Simulation summary

Crystal, Case, Theory, Remark, Result
the gas-phase dissociative ionization e⁻ + NClBr → NCl⁺ + Br + 2 e⁻, -, ωB97M-V//ωB97X-D3(BJ), not checked against measurements, thermochemical threshold energy at 0 K 12.18 eV
CH3C(O)NCH adsorbed on the Rh(111) surface, -, optB88-vdW//rev-vdW-DF2, "the same calculation in rev-vdW-DF2 missed its lab check; some starts fell apart, so it may be short-lived", "formation energy (against CH4(g), NH3(g), H2O(g) and H2(g)) 3.05 eV"
gas-phase dissociation HNO3⁺ (in loosely held pieces) → NO2⁺ + OH, parent molecule: nitric acid, ωB97M-V//ωB97X-D3(BJ), not checked against measurements, dissociation energy at 0 K 0.53 eV
neutral aqueous hydrolysis of Ga(OH)2(H2O)–PH2 (a cluster mimicking GaP) at the Ga–P bond, "2 further explicit waters, in pure water, hydrolysis", PBE0-D3(BJ)/SMD//B3LYP-D4, this method missed its lab check; includes the metal's uptake of water; the metal may hold too few waters, "Gibbs energy of the reactant complex relative to the separated reactants (25 °C) -11.5 kJ/mol; Gibbs energy of the first transition state relative to the separated reactants (H transfer, 25 °C) 46.4 kJ/mol; Gibbs energy of the intermediate relative to the separated reactants (with the bond whole and no new group other than water on the metal, 25 °C) 16.7 kJ/mol; Gibbs energy of the product complex relative to the separated reactants (25 °C) -4.4 kJ/mol"